a bilayer of α-In2Se3-type Al2Se3 (fourfold side up) on α-In2Se3-type Al2Se3 (fourfold side down) sliding from AbBcA BaCcB to AbBcA CbAaC stacking, sites lettered from the bottom, anions in capitals | optB86b-vdW (remark: not checked against measurements; sensitive to the choice of valence shells) | shear DW energy (FK model): 0.740 eV/nm | tensile domain-wall energy per unit length in the FK model: 1.257 eV/nm | tensile soliton width (Frenkel-Kontorova model): 7.67 nm
bilayer α-In2Se3-type Al2Te3 with neither fourfold side at the interface, sliding from AbBcA BaCcB to AbBcA CbAaC stacking, stacking listed bottom to top, anions in uppercase | optB86b-vdW (remark: not checked against measurements; sensitive to the choice of valence shells) | shear DW energy (FK model): 0.746 eV/nm | tensile domain-wall energy per unit length in the FK model: 1.302 eV/nm | tensile soliton width (Frenkel-Kontorova model): 6.70 nm
bilayer WSSe along the AbA BcB → AbA CaC sliding path (bottom layer Se-W-S, top layer S-W-Se, read upward), at 4 GPa vertical pressure, sites listed from the bottom up, capitals for anions | LDA (remark: not checked against measurements) | shear DW energy (FK model): 1.695 eV/nm | tensile domain-wall energy per unit length in the FK model: 2.660 eV/nm | tensile soliton width (Frenkel-Kontorova model): 3.86 nm
bilayer MoSSe along the AbA BcB → AbA CaC sliding path (bottom layer Se-Mo-S, top layer S-Mo-Se, read upward), anion sites in capitals, lowest plane first, at a biaxial strain of -4% | rev-vdW-DF2 (remark: not checked against measurements; sensitive to the choice of valence shells) | shear DW energy (FK model): 1.053 eV/nm | tensile domain-wall energy per unit length in the FK model: 1.671 eV/nm | tensile soliton width (Frenkel-Kontorova model): 6.85 nm